{"formula": "rhombohedral barium scandium oxide (Ba3Sc4O9)", "sg": "R-3", "xc": "r2SCAN0", "computed smallest direct gap [eV]": 6.418}